DFT results

crystal & space group & theory & remark & volume [Å^3/atom] \\
\hline
Fe$_5$Co$_4$Pt & P4/mmm & EAM (force field) & doubtful: it relaxed to a cell whose proportions differ from the given one's by over 8% & 11 \\